DFT results

- Rb₆SbTe₅O₁₁F₇ in P1̄: r²SCAN+rVV10 volume 19.2 Å³ per atom
- CaMgW₂O₈ in C2/m: HSE volume 15.1 Å³ per atom